{"compound": "AlN(101̄0) fully covered with Al–NH₂ and N–H groups (one adsorbate per top-layer Al or N)", "system": "band of the Al-N stretch of NH bonded to Al and Hf (mixed with the bend of NH bonded to Al and Hf; twist of NH2 bonded to Al and Hf; one mode per cell) at the reacting site before the step N-H* + N-Hf(NH2)3* → (N)2Hf(NH2)2* + NH3 (earlier: HfCl4 binds at N-H and loses Cl as HCl, then NH3 replaces the grafted group's Cl with NH2, releasing HCl (three times)), cell area 0.9 nm²", "method": "rev-vdW-DF2", "harmonic wavenumber [cm-1]": 800}
{"compound": "β-Si3N4(0001) with 6.0 NH2 and 6.0 NH per nm²", "system": "loss peak (mostly the bend of NH bonded to two Si) in the infrared difference spectrum (after less before, reacting groups only, field normal to the surface, 20 cm-1 line width) of the step N-H* + N-HfCl3* → (N)2HfCl2* + HCl (earlier: HfCl4 binds at N-H and loses Cl as HCl), 1.5 nm² cell", "method": "r²SCAN+rVV10", "remark": "such values missed their lab check in r2SCAN+rVV10; the product may have lower forms", "harmonic wavenumber [cm-1]": 1171}
{"compound": "cubic GaP", "system": "vacancy-H pair (V_Ga–Hᵢ), charge -2, C3v symmetry, local vibrational mode: the highest of 3, mainly a stretch of P-H", "method": "PBEsol at r²SCAN's lattice", "harmonic wavenumber (64-site cell, one k-point) [cm-1]": 2175}
{"compound": "clean Al(111) surface", "system": "band of the Al-Cl stretch of Cl bonded to Al and Mo (the higher in wavenumber of 2 such; 2 modes per cell) at the reacting site after the step MoCl4* → MoCl3* + Cl* (earlier: MoCl5 dissociates at its bond to Cl), cell area 1.1 nm²", "method": "DFT-PBEsol", "remark": "such values missed their lab check in r2SCAN+rVV10; the product may have lower forms", "harmonic wavenumber (intensity-weighted mean) [cm-1]": 424}
{"compound": "C", "space_group": "Fd3̄m", "system": "S-H pair (S_C–Hᵢ), charge -1, Cs symmetry, local vibrational mode: the highest of 3, mainly a stretch of S-H", "method": "HSE06 at r²SCAN's lattice", "harmonic wavenumber [cm-1]": 3128}
{"compound": "(101) surface of α-cristobalite SiO₂ with 4.9 Q³ silanols/nm²", "system": "band of the Si-O stretch of O bonded to Hf and Si (mixed with the Hf-O stretch of O bonded to Hf and Si; one mode per cell) at the reacting site before the step Hf-O-H* + AlMe3 → Hf-O-AlMe2* + CH4 (earlier: HfCl4 binds at O-H and loses Cl as HCl, then H2O replaces the grafted group's Cl with OH, releasing HCl (three times)), cell area 1.6 nm²", "method": "DFT-PBEsol", "remark": "such values missed their lab check in r2SCAN+rVV10", "harmonic wavenumber [cm-1]": 1036}
{"compound": "clean Co(0001) surface", "system": "band of the Mo-Cl stretch of Cl bonded to Co and Mo (mixed with the symmetric Co-O stretch of O bonded to two Co and Mo; 2 modes per cell) at the reacting site after the step MoO2Cl2 → MoOCl2* + O*, cell area 0.8 nm²", "method": "r²SCAN+rVV10", "remark": "such values missed their lab check in r2SCAN+rVV10; the product may have lower forms", "harmonic wavenumber (intensity-weighted mean) [cm-1]": 322}
{"compound": "zincblende InP", "space_group": "F4̄3m", "system": "N-P pair (N_P–P_In), charge 0, C3v symmetry, local vibrational mode: the 3rd highest of 7 found about its light atoms", "method": "HSE06 at r²SCAN's lattice", "remark": "further local modes may be missing", "harmonic wavenumber (64-site cell, one k-point) [cm-1]": 375}
{"compound": "amorphous InGaZnO₄ surface with 6.9 OH groups per nm²", "system": "band of the skeletal bend at OH bonded to Ga and In (mixed with the skeletal bend at C bonded to three C and N; In-O stretch of OH bonded to Ga and In; one mode per cell) at the reacting site before the step O-H* + O-SiH2(NHtBu)* → (O)2SiH2* + tBuNH2 (earlier: SiH2(NHtBu)2 binds at O-H and loses NHtBu as tBuNH2), cell area 1.2 nm²", "method": "r²SCAN+rVV10", "remark": "such values missed their lab check in r2SCAN+rVV10; one small patch, and a learned potential made the glass; less sure, as it couples to atoms that were held", "harmonic wavenumber [cm-1]": 365, "harmonic wavenumber with D in place of H [cm-1]": 317}
{"compound": "hydroxylated hexagonal La2O3(0001), with 10.0 OH per nm²", "system": "band of the bend of OH bonded to two La and Mo (mixed with the Mo-O stretch of O bonded to La and Mo; the higher in wavenumber of 2 such; one mode per cell) at the reacting site after the step O-H* + MoO2Cl2 → O-MoO2Cl* + HCl, 1.2 nm² cell", "method": "r²SCAN+rVV10", "remark": "such values missed their lab check in r2SCAN+rVV10; one of several forms of this termination; the product may have lower forms", "harmonic wavenumber [cm-1]": 872, "harmonic wavenumber with D in place of H [cm-1]": 651}
{"compound": "hydroxyl-terminated monoclinic HfO₂(1̄11) with 2.3 terminal and 2.3 bridged OH per nm²", "system": "band of the bend of OH bonded to Hf (one mode per cell) at the reacting site before the step O-H* + TiCl4 → O-TiCl3* + HCl, cell area 1.3 nm²", "method": "r²SCAN+rVV10", "remark": "such values missed their lab check in r2SCAN+rVV10", "harmonic wavenumber [cm-1]": 693}
{"compound": "Ru(0001), with a quarter layer of O in hcp hollows (2×2)", "system": "band of the Hf-N stretch of N bonded to two C and Hf (mixed with the rock of CH3 bonded to N; the higher in wavenumber of 2 such; one mode per cell) at the reacting site after the step Hf(NMe2)4 → Hf(NMe2)3* + NMe2*, 1.0 nm² cell", "method": "r²SCAN+rVV10", "remark": "such values missed their lab check in r2SCAN+rVV10; the product may have lower forms", "harmonic wavenumber [cm-1]": 538}